DFT results

Formula & Space group & Theory & Remark & Result \\
\hline
InAlN$_2$ & #33 & r2SCAN+rVV10, at 300 K with vibrations & - & equilibrium volume at 300 K (r2SCAN + phonons) 12.75 Å^3/atom \\
Mn5Ti3Ge2O20 & P2/c & r2SCAN+U & the magnetic order is undecided & net magnetic moment μ 0.10 μ_B/atom \\